First-principles data

Within DFT-r2SCAN, GaSb [F-43m] (in biaxial tension in (110), equal strains in the plane, free along its normal) is found to have an in-plane normal stress (along [001], at the highest stress, positive in tension) of 8.92 GPa, an in-plane normal stress (perpendicular to [001] in the plane, at the highest stress, positive in tension) of 9.32 GPa, a shortest Ga-Sb distance (among the unstrained crystal's neighbours, at the highest stress) of 2.77 Å and a longest Ga-Sb distance (among the unstrained crystal's neighbours, at the highest stress) of 3.04 Å.
WC [P-6m2] (WC-type structure, in uniaxial strain normal to (0001), lateral lattice held) was studied in DFT-r2SCAN (remark: past the first instability in r2SCAN), where its in-plane normal stress (along [2-1-10], at the highest stress, positive in tension) equals 21.8 GPa, its in-plane normal stress (perpendicular to [2-1-10] in the plane, at the highest stress, positive in tension) equals 21.8 GPa, its shortest W-C distance (among the unstrained crystal's neighbours, at the highest stress) equals 2.46 Å and its longest W-C distance (among the unstrained crystal's neighbours, at the highest stress) equals 2.46 Å.